Computed values

Within RPBE//rev-vdW-DF2, the step MoO2Cl2* + B* → MoO2Cl* + BCl* on Mo(110) with a preadsorbed B coverage of 23.2 nm⁻² (1.12 nm² cell) (remark: the barrier may be far too high, as the path may not begin at the reactant's lowest pose; it binds differently on the clean surface) is found to have a ΔETS relative to the clean surface (gas-phase reference for both) of 2.36 eV.
Within optB88-vdW//rev-vdW-DF2, the reaction Rh(acac)3* → Rh(acac)2* + acac* on Rh(111) precovered with 5.1 O per nm² (1.57 nm² cell, acac: acetylacetonate) (remark: the same calculation in rev-vdW-DF2 missed its lab check on clean surfaces' barriers; DFT didn't follow the whole path; the clean surface's value is doubtful) is found to have a ΔETS relative to the clean surface (gas-phase reference for both) of 1.07 eV.
the surface reaction SiH2Cl2(a) → SiHCl2(a) + H(a) on the Si termination of CoSi2(111) in the presence of 16.1 preadsorbed Si atoms per nm² (1.12 nm² cell) was studied in RPBE//rev-vdW-DF2 (remark: the clean surface's value is doubtful; it binds differently on the clean surface), where its ΔETS relative to the clean surface (gas-phase reference for both) equals 0.39 eV.
the reaction Ni(iPr-amd)2* → Ni(CH3CH(CH3)NC(CH3)NC(CH3)CH3)(iPr-amd)* + H* on Al/Ni-terminated NiAl(110) precovered with 12.2 Al per nm² (1.64 nm² cell, iPr-amd: N,N'-diisopropylacetamidinate) was studied in RPBE//rev-vdW-DF2 (remark: the surface itself rearranges; the clean surface was searched harder than the layer), where its ΔETS relative to the clean surface (gas-phase reference for both) equals -1.99 eV.
Within optB88-vdW//rev-vdW-DF2, the reaction Si2H6* → 2 SiH3* on Si-terminated NiSi2(111) precovered with 3.3 acac per nm² (1.54 nm² cell, acac: acetylacetonate) (remark: the same calculation in rev-vdW-DF2 missed its lab check on clean surfaces' barriers; the clean surface's cell may differ in width) is found to have a ΔETS relative to the clean surface (gas-phase reference for both) of 0.46 eV.
Within r²SCAN+rVV10//rev-vdW-DF2, the reaction Ru(cymene)(chd)* → Ru(cyclo[C(C(CH3)2)CHCHC(CH3)CHCH])(chd)* + H* on Ru(0001) precovered with 5.7 NH per nm² (1.59 nm² cell, chd: 1,3-cyclohexadiene, cymene: p-cymene) (remark: the same calculation in rev-vdW-DF2 missed its lab check on clean surfaces' barriers; the barrier may be too high, as the path starts above the reactants' lowest state; it binds differently on the clean surface) is found to have a ΔETS relative to the clean surface (gas-phase reference for both) of 1.32 eV.
Al(C2H5)3* dissociation to Al(C2H5)2* and C2H5* on the Al-terminated θ-CuAl2(001) surface at an acac precoverage of 1.1 nm⁻² (1.83 nm² cell, acac: acetylacetonate) was studied in RPBE//rev-vdW-DF2 (remark: the clean surface's cell may differ in width), where its ΔETS relative to the clean surface (gas-phase reference for both) equals 0.00 eV.
Within r²SCAN+rVV10//rev-vdW-DF2, the reaction IrF* → Ir* + F* on Ir(211) precovered with 7.3 CO per nm² (1.09 nm² cell) (remark: the same calculation in rev-vdW-DF2 missed its lab check on clean surfaces' barriers; the layer has a lower arrangement that the search missed) is found to have a ΔETS relative to the clean surface (gas-phase reference for both) of 0.51 eV.